Task: estimate the optB86b-vdW on r2SCAN geometries result for vacancy-mediated Cd diffusion in trigonal W2C (space group P-31m, trigonal) (on the W sublattice, in a pair with one W vacancy) (remark: not checked against measurements; activation energies built on it missed their lab check).
Answer: migration barrier within the (001) plane 3.37 eV, upper bound on the barrier to 3D long-range migration, E_m 3.56 eV and energy of the highest solute–vacancy exchange transition state above the lowest-energy solute–vacancy pair 3.37 eV

Task: estimate the r2SCAN-D4//ωB97X-D3(BJ) result for the gas-phase abstraction RhH(CO)4 + F → Rh(CO)4 + HF (remark: the same calculation in ωB97M-V missed its lab check on transition metals' reaction enthalpies).
Answer: enthalpy change of the reaction at 298 K -276.7 kJ mol⁻¹

Task: estimate the HSE06 hybrid DFT result for interstitial Fe near the Si4O5N2/Si(001) interface (0.2 Å into the Si from interface 2, bonded to 1 N + 4 Si at charge +2, bonded to 1 N + 5 Si at charge -1) (remark: one site in one model; this method missed its lab check).
Answer: isotropic part of the 57Fe hyperfine tensor at the atom with the largest spin, charge state +1 -12.0 MHz

Q: What does RPBE give for cubic CoSi (space group P213, cubic) (B20 structure, relaxed tension in the [100] direction)?
A: The tensile stress (true) at 1% extension is 2.56 GPa, the tensile stress (true) at 2.5% extension is 5.95 GPa, the tensile stress (true) at 5% extension is 10.3 GPa, the tensile stress (true) at 7.5% extension is 13.5 GPa, the tensile stress (true) at 10% extension is 15.7 GPa and the tensile stress (true) at 12.5% extension is 17.2 GPa.

Q: What does r2SCAN meta-GGA give for an O atom (bonded to 2 In and 1 Zn; 3.24 Å from the defect) at an O vacancy holding two H (charge 0; as two H on metals; the missing O was bonded to 2 In and 2 Zn; nearest metals Zn at 2.1 Å, In at 2.3 Å, In at 2.5 Å, In at 3.0 Å and Zn at 3.3 Å) in amorphous In-Zn-O with In:Zn = 2:1 (remark: such values missed their lab check; a learned potential made the glass; includes a lasting rearrangement of the glass)?
A: The ¹⁷O quadrupole coupling C_Q (eQV_zz/h) is 5.80 MHz and the EFG asymmetry parameter η is 0.76.

Task: estimate the r2SCAN on HSE06 geometries result for the Si_B-Si_B complex in zinc blende BN (charge +1, spin 1/2, about C2v symmetry, nucleus: N with 3 B at 1.57 Å and 1 Si at 1.73 Å, 1.73 Å from the atom with the most spin, mean of 2 alike) (remark: in a test radical the isotropic part was over 25% off the all-electron value).
Answer: isotropic hyperfine parameter A_iso of ¹⁴N 12.1 MHz and axial part b of the ¹⁴N hyperfine interaction (A∥ = a_iso + 2b) 0.35 MHz

Task: estimate the HISS result for a Ga vacancy near the interface of SiO2 on the polar faces of GaN (3.9 Å into the GaN from interface 2, the N face, (000-1), of GaN against SiO2, at a site bonded to 4 N, Fermi level at the VBM of GaN, against α-Ga) (remark: one site in one model; the defect moves or rebonds away from this site; a hybrid's energy for a metal is a doubtful reference; not checked against measurements).
Answer: formation energy of the +1 charge state 7.44 eV

Q: What does r2SCAN with HSE06 band edges + a hydrogenic model with r2SCAN's band mass give for Be_Al in cubic ordered In0.25Al0.75As (space group P-43m, cubic) (ordered alloy, under the most favorable growth conditions for the defect, Δμ_Be = -0.1 eV and Δμ_Al = -0.94 eV relative to the elemental phases) (remark: not checked against measurements)?
A: The formation energy E_f of the defect with charge 0 for a Fermi level at the top of the valence band is 0.98 eV.